Computed values

- sapphire (aluminum(III) oxide), W_{Al}, lowest-energy configuration for each charge state: HSE06 hybrid DFT (remark: the supercell may bias an open shell's anisotropy; not checked against measurements) Fermi level above EV at which the stable charge state changes between +2 and +1, for a hydrostatic volume change of -1.5% 3.149 eV, Fermi level above EV at which the stable charge state changes between +2 and +1, for a hydrostatic volume change of +1.5% 3.178 eV, (+2/+1) charge transition level above the VBM at -2% biaxial strain in the (001) plane 3.080 eV, (+2/+1) charge transition level above the VBM at +2% biaxial strain in the (001) plane 3.020 eV, defect level E(+2/+1) − Ev in the most stable orientation, uniaxially stressed along [100] to -1% strain 3.169 eV, defect level E(+2/+1) − Ev in the most stable orientation, uniaxially stressed along [100] to +1% strain 3.143 eV
- amorphous Si3N4 film surface with NH2 and NH site densities of 4.3 and 4.3 nm⁻², respectively, reaction N-[C3H7Cl2Si]* + Hf(NMe2)4 → N-Hf(NMe2)3* + [C3H7Cl2Si]NMe2 (Hf(NMe2)4 = tetrakis(dimethylamido)hafnium) at a full inhibitor layer of trichloro(propyl)silane (bound by Si(nPr)Cl3 + H* → SiC3H7Cl2* + HCl; 2.6 per nm²), less one molecule per cell,, 1.16 nm² supercell, gas pressure 10 Pa: transition-state theory on HSE06-D3(BJ)//r2SCAN+rVV10 (remark: not checked against measurements; a higher saddle may lie on the way; from a constrained structure, not a true saddle; its edge-sharing tetrahedra may be unusually reactive; one patch of a glass that a learned potential made; the separated products may be too high; the slab has a lower form; with estimated vibrations) lg(r_net / s⁻¹) per site, competing pathways excluded, T = 150 °C -34.2, lg(r_net / s⁻¹) per site, competing pathways excluded, T = 250 °C -29.0, lg(r_net / s⁻¹) per site, competing pathways excluded, T = 350 °C -25.4
- amorphous mixed oxide of indium, gallium and zinc in the atomic proportions 5:1:3, In atom (neighbours O at 2.00, 2.11, 2.13, 2.22 and 2.46 Å; nearest metal Ga at 2.89 Å; 2.68 Å from the defect) at an O vacancy (charge +2; the missing O was bonded to 2 In and 1 Zn; nearest metals Zn at 2.2 Å, In at 2.3 Å, In at 2.7 Å, Zn at 3.2 Å and In at 3.3 Å): LAK on r2SCAN geometries (remark: such values missed their lab check, which had only other elements; a learned potential made the glass) quadrupole coupling constant C_Q of ¹¹⁵In -367 MHz, asymmetry ηQ of the quadrupole coupling tensor 0.45
- twofold-coordinated N with a dangling bond (bonded to two Si) near Si3N4/GaN interfaces on polar GaN faces, 2.4 Å into the amorphous Si3N4 from interface 2, the N face, (000-1), of GaN against Si3N4, total charge 0, reaction: N-H + H′2 → N-H′ + HH′: HSE06 hybrid DFT (remark: one path at one site in one model; an end point may not be fully relaxed; not checked against measurements) final-state energy relative to the isolated neutral passivated site and gas-phase H2 0.43 eV
- the gas-phase reaction NbCl4(OiPr) → NbCl4 + OiPr: r2SCAN-D4//PBE0-D3(BJ) (remark: not checked against measurements) enthalpy of bond dissociation at 298 K 332.2 kJ mol⁻¹
- bare rutile TiO2(110), ordered monolayer of the thiol C8H18S (R-SH → RS* + H*, R = octyl, H* on a surface anion), 3.49 molecules per nm², 2 per cell: rev-vdW-DF2 (remark: sensitive to the slab's thickness; protons moved, so the layer isn't quite the equation's product) number of tail bonds in the gauche conformation 0 per cell, average number of bonds between adsorbate and surface, Nb 1 per molecule, average length of the bonds between the molecule's sulfur and surface titanium 2.59 Å
- indium gallium oxide (amorphous, 1 In per 1 Ga), O atom (neighbours Ga at 1.84 Å (which has 4 O), In at 2.08 Å (6 O), In at 2.10 Å (5 O); 2.47 Å from the defect) at an O vacancy (charge 0; the missing O was bonded to 3 In and 1 Ga; nearest metals Ga at 1.7 Å, In at 2.0 Å, In at 2.5 Å, In at 2.7 Å and In at 3.2 Å), broadening of 1 eV, energy axis shifted so the ZnO peak matches experiment: r2SCAN with a full core hole (remark: such values missed their lab check; a learned potential made the glass; it may ionize in a larger cell) oxygen K-edge XAS onset (0.25 Mb cross-section threshold) 531.75 eV, intensity-weighted mean energy of the O K-edge absorption (528–548 eV) 538.42 eV, O K-edge NEXAFS peak position (1st of 3) 533.1 eV, photon energy of O K-edge absorption peak 2 of 3 534.8 eV, position of the 3rd of 3 oxygen K-edge X-ray absorption peaks 537.8 eV
- gaseous Sc(MeCp)2, name: bis(methylcyclopentadienyl)scandium: ωB97M-V without VV10//ωB97X-D3(BJ) (remark: not checked against measurements) static isotropic electronic polarizability α_iso 24.3 Å³